According to r²SCAN, an O vacancy in the interfacial region of orthorhombic HfO₂(100) on amorphous SiO₂ (0.7 Å beyond interface 1, inside orthorhombic HfO₂) (remark: one site in one model; shallow levels aren't counted; the defect moves or rebonds away from this site) has a stable charge with the Fermi level at the VBM of orthorhombic HfO2 of 2 e and a stable charge with the Fermi level at the CBM of orthorhombic HfO2 of -1 e.